Calculated properties

Compound  Space group  System  Method  Remark  Density of states within about 0.4 eV of the Fermi level [states/eV per atom]
TiNbGe4  F222  neutral Ge vacancy (14-fold site), 36-atom cell  GGA-PBEsol  -  0.363
NbWCN  Pmm2  -  LDA  -  0.130
C3Pb3Si2  -  two-dimensional crystal  GGA-PBE  -  0.211
Nb2SSe7W2  Pm  -  r2SCAN+D3(BJ)  doubtful  0.349
CHf3N2  P-3m1  B-on-N substitution (BN), with 25% boron  LDA  -  0.277
body-centered cubic K  -  Sr on a lattice site (SrK), sublattice concentration 1/32  PBE+D3(BJ)  -  0.807
La2S5Sn  Pbam  Ga-on-Sn substitution (GaSn), sublattice concentration 1/4  r²SCAN  doubtful  0.143
Ru2Al3  I4/mmm  Ga substituting for Al (next to 9 Al and 5 Ru), 6.67% Ga  GGA-PBE  -  0.338
pyrite-type AuSb2  -  neutral Sb monovacancy (VSb), simulation box of 24 atoms  GGA-PBE  -  0.474
marcasite FeTe2  Pnnm  Bi-on-Te substitution (BiTe), sublattice concentration 1/16  r²SCAN  -  0.317
CSnZr2 MAX phase  -  -  GGA-PBE  -  0.386
HfTi4N5  R-3m  C substituting for N (site 3 of 3), 20% C  AM05  -  0.376